Calculated properties

vanadium (V) [Im3̄m, no. 229], slip by 1/2[11̄1] on the (110) plane, under 2% tensile biaxial strain in the plane by DFT-r2SCAN (remark: not checked against measurements) => γus (normal relaxation only) 779 mJ/m², position of the unstable stacking fault as a fraction of the slip vector (normal relaxation only) 0.5, maximum restoring stress, relaxation along the plane normal only 9.36 GPa
boron arsenide (BAs) [F4̄3m, no. 216], slip by 1/6[112̄] on the (111) plane, in the glide set, under 2% compressive biaxial strain in the plane by PBEsol on r2SCAN geometries (remark: not checked against measurements) => γus (normal relaxation only) 2545 mJ/m², generalized stacking fault energy (GSFE) at the end of the slip path, relaxed only normal to the fault plane -16.1 mJ/m²
indium nitride (InN) [P6₃mc, no. 186], slip by 1/3[11̄00] on the (0001) plane, in the glide set, with 2×10²⁰ free holes per cm³ by PBEsol on r2SCAN geometries (remark: not checked against measurements) => γus (normal relaxation only) 1371 mJ/m², generalized stacking fault energy (GSFE) at the end of the slip path, relaxed only normal to the fault plane 67.9 mJ/m²
MoSi2 [I4/mmm], slip by [100] on (010), between atomic planes 1.60 Å apart by PBEsol on r2SCAN geometries (remark: not checked against measurements) => unstable SFE with both in-plane and out-of-plane relaxation 2350 mJ/m²
silicon carbide (SiC) [F4̄3m, no. 216], slip by 1/2[11̄0] on the (111) plane, in the glide set by LDA on r2SCAN geometries (remark: not checked against measurements) => unstable SFE with both in-plane and out-of-plane relaxation 3009 mJ/m²
indium arsenide (InAs) [F4̄3m, no. 216], slip by 1/6[112̄] on the (111) plane, in the glide set, with 10×10²⁰ free electrons per cm³ by HSE06 on r2SCAN geometries (remark: not checked against measurements; the cell has little or no gap) => γus (normal relaxation only) 1034 mJ/m², generalized stacking fault energy (GSFE) at the end of the slip path, relaxed only normal to the fault plane 37.9 mJ/m²
iron monoaluminide (FeAl) [Pm3̄m, no. 221], shear displacement by [001] across the (100) plane by LDA on r2SCAN geometries (remark: not checked against measurements) => γus (normal relaxation only) 2448 mJ/m²
C [Fd-3m], slip by 1/2[1-10] on (111), in the shuffle set, under 2% compressive biaxial strain in the plane by LDA on r2SCAN geometries (remark: not checked against measurements) => unstable SFE with both in-plane and out-of-plane relaxation 9278 mJ/m²
nickel disilicide (NiSi₂) [Fm3̄m, no. 225], slip by 1/2[11̄0] on the (111) plane, between atomic planes 1.55 Å apart by LDA on r2SCAN geometries (remark: not checked against measurements; the true top may lie between two points) => unstable SFE with both in-plane and out-of-plane relaxation 797 mJ/m²
titanium monosilicide (TiSi) [Pnma, no. 62], shear displacement by [100] across the (010) plane, between atomic planes 1.82 Å apart, axes b < c < a by RPBE on r2SCAN geometries (remark: not checked against measurements) => γus (normal relaxation only) 2077 mJ/m²
ZnTe [F-43m], slip by 1/2[1-10] on (111), in the glide set by DFT-r2SCAN (remark: not checked against measurements) => unstable SFE with both in-plane and out-of-plane relaxation 616 mJ/m², u_max/u_slip on the γ-line, relaxed both normal to the plane and sideways 0.25
silicon (Si) [Fd3̄m, no. 227], slip by 1/6[112̄] on the (111) plane, in the glide set, under 3% tensile strain along the plane's normal, counting the work against that constant stress by LDA on r2SCAN geometries (remark: not checked against measurements) => γus (normal relaxation only) 1619 mJ/m², generalized stacking fault energy (GSFE) at the end of the slip path, relaxed only normal to the fault plane 19.3 mJ/m²